Computed values

LaRh5Si2 (Immm, #71)
functional: PBEsol
E_form: -0.8 eV atom⁻¹

Cs2HfCl6 (Fm-3m)
functional: r2SCAN+rVV10
atomic volume: 30 Å^3/atom